{"formula": "oxygen interstitial in melt-quenched amorphous InGaZnO₄ (270 K/ps)", "case": "charge -1, with O bonded to Zn at 2.09 Å, Ga at 2.13 Å, In at 2.28 Å, In at 2.34 Å", "xc": "DFT-r2SCAN", "remark": "a learned potential made the glass", "Bader charge of that O [e]": -1.12}
{"formula": "oxygen interstitial (O_i) in a-In-Ga-Zn-O with In:Ga:Zn = 3:1:1", "case": "defect charge state -1, O forming 2.11, 2.19 and 2.44 Å bonds with In", "xc": "DFT-r2SCAN", "remark": "a learned potential made the glass", "Bader charge of that O [e]": -0.92}
{"formula": "oxygen interstitial (O_i) in a-In-Ga-Zn-O with In:Ga:Zn = 3:1:2", "case": "defect charge state -1, O forming 1.89, 1.93 and 1.96 Å bonds with Zn", "xc": "DFT-r2SCAN", "remark": "a learned potential made the glass", "Bader charge of that O [e]": -1.03}
{"formula": "oxygen interstitial (O_i) in a-In-Ga-Zn-O with In:Ga:Zn = 3:2:1", "case": "defect of charge -1, O–Ga, O–In and O–In bonds 1.90, 2.15 and 2.29 Å long, respectively", "xc": "DFT-r2SCAN", "remark": "a learned potential made the glass; a lower form of another sort isn't counted", "Bader charge of that O [e]": -0.98}
{"formula": "oxygen interstitial (O_i) in a-In-Ga-Zn-O with In:Ga:Zn = 2:1:3", "case": "charge -1, with O bonded to Zn at 1.99 Å, In at 2.23 Å, In at 2.28 Å, In at 2.43 Å", "xc": "DFT-r2SCAN", "remark": "a learned potential made the glass", "Bader charge of that O [e]": -1.01}
{"formula": "oxygen interstitial defect in a-In-Zn-O, In/Zn = 1/3", "case": "charge -1, with O bonded to Zn at 1.91 Å, Zn at 1.98 Å, Zn at 2.06 Å, Zn at 2.41 Å", "xc": "DFT-r2SCAN", "remark": "a learned potential made the glass; a lower form of another sort isn't counted; the holes would rather be in the valence band", "Bader charge of that O [e]": -0.98}
{"formula": "interstitial O in amorphous In-Ga-Zn oxide (In:Ga:Zn = 1:1:2)", "case": "charge -1, with O bonded to Ga at 1.91 Å, Ga at 1.93 Å, Zn at 2.02 Å, Zn at 2.02 Å", "xc": "DFT-r2SCAN", "remark": "a learned potential made the glass", "Bader charge of that O [e]": -1.31}
{"formula": "interstitial O in amorphous Ga2O3", "case": "charge -1, with O bonded to Ga at 1.94 Å, Ga at 2.10 Å, Ga at 2.21 Å", "xc": "DFT-r2SCAN", "remark": "a learned potential made the glass", "Bader charge of that O [e]": -0.92}
{"formula": "interstitial O in amorphous In-Ga-Zn oxide (In:Ga:Zn = 1:2:1)", "case": "charge -1, with O bonded to Ga at 1.84 Å, Ga at 1.90 Å, In at 2.18 Å", "xc": "DFT-r2SCAN", "remark": "a learned potential made the glass", "Bader charge of that O [e]": -1.19}